Computed values

InGaZnO4 (P2/m), Al on Zn's site next to a vacancy of O, with its cations ordered, on the O site with 3 In + 1 Zn neighbours at a mean 2.12 Å, net spin 1 μB at charge +2 and 0 μB at charge +1, in a metastable form at charge +1 by HSE06 (remark: one charge is never the lowest (negative U); the pair isn't bound at some charges; such barriers missed their lab check, and real ones can be far lower) → classical electron-capture energy barrier from the crossing of the configuration-coordinate curves, initial charge +2 0.01 eV, Marcus barrier for electron capture in charge state +2 0.02 eV, classical hole capture barrier at charge +1 from the configuration coordinate diagram 0.61 eV, Marcus barrier height for hole trapping at the defect with charge +1 0.83 eV
OH-terminated amorphous TiO2 (4.1 OH nm⁻²), reaction Ru(tmm)(CO)3 → Ru(tmm)(CO)2* + CO (Ru(tmm)(CO)3 = tricarbonyl(trimethylenemethane)ruthenium) at a full inhibitor layer of acetylacetone (enol) (bound by Hacac + OH* → C5H7O2* + H2O; 2.0 per nm²), less one molecule per cell,, 1.46 nm² supercell, gas pressure 10 Pa by transition-state theory on ωB97M-V//r2SCAN+rVV10 (remark: not checked against measurements; one patch of a glass that a learned potential made; with estimated vibrations) → Arrhenius desorption energy E_des of the gaseous product, T = 250 °C 0.27 eV, log10 k in s⁻¹ for the product desorption step at 250 °C 11.8
single O-for-Co substitution 0.7 Å under the terminating Si plane of CoSi2(111), O shifts off the site during geometry optimization by RPBE on rescaled rev-vdW-DF2 geometries (remark: the same calculation in rev-vdW-DF2 missed its lab check on pure metals; the thin clean slab is slightly more stable with its upper planes slid) → ΔE_subst with H2O(g) → O + H2(g) as the O source and ferromagnetic Co(s) as the Co sink 1.55 eV, impurity segregation energy, E(this site) − E(same site type 3.8 Å deep) -0.85 eV
free-standing (100) film of 2 cation layers cut from body-centred tetragonal (P42/mnm) GaN, 5.5 x 5.5 x 3.2 Å reference cell for hkl, uncovered surfaces by r2SCAN+rVV10 (remark: not checked against measurements) → ⟨d_M–N⟩ for surface μ_3-N 1.84 Å, avg. Bader charge of surface N (CN = 3) -1.60 e, ⟨d_M–N⟩ for surface μ_4-N 1.95 Å, avg. Bader charge of surface N (CN = 4) -1.62 e
polar orthorhombic (Pca21) HfO2 with Gd on 12.5% of the cation sites and compensating vacancies on 3.12% of the O sites, (001) film at 0% biaxial strain, one quasi-random Hf28Gd4O62 cell, single domain, axis 1 the long one and 3 along the polarization as counted from fluorite by PBEsol (remark: not checked against measurements) → clamped-film piezoelectric coefficient d33,f along the film normal -1.87 pm/V
electron-impact ion-pair formation from gas-phase Zr(NH2)4 yielding Zr(NH2)3⁺ and NH2⁻ by ωB97M-V//ωB97X-D3(BJ) (remark: not checked against measurements) → minimum energy thermochemically required for the reaction at 0 K 9.32 eV
4H-SiC (No. 186), germanium incorporated on the carbon sublattice, 4H phase, 1×10²⁰ defects/cm³ on C h sites, +2 charge state, spin moment 2 μ_B each, excluding scattering by free carriers, isotropic average by PBEsol (partly with r2SCAN force constants) + T-matrix and Boltzmann transport (remark: the same calculation in r2SCAN missed its lab check on dopants that give free carriers; leaves out scattering by the defect's spin or reorientation; rough, as its electronic state depends on the k-points; the force constants are rough; sensitive to a small gap between the defect's levels) → lattice thermal conductivity at room temperature with defect scattering from the mass difference only 192 W/(m K)
amorphous Ga-Zn oxide (Ga:Zn = 5:1), Ga atom (bonded to 5 O; 3.40 Å from the defect) at an O vacancy holding one H (charge +1; as H on metal; the missing O was bonded to 2 Ga and 1 Zn; nearest metals Ga at 1.9 Å, Ga at 2.0 Å, Ga at 3.2 Å, Ga at 3.3 Å and Zn at 3.5 Å) by LAK on r2SCAN geometries (remark: such values missed their lab check; a learned potential made the glass) → ⁷¹Ga quadrupole coupling constant (C_Q) 12.9 MHz